First-principles data

r²SCAN predicts that a Σ5(210) grain boundary in Ir with Cl for its roomy atom has a segregation energy normalised per defect of -2.27 eV, a boundary energy γ of -0.573 J m⁻², a grain boundary expansion of 1.73 Å and a RA product of 0.8016 fΩ m².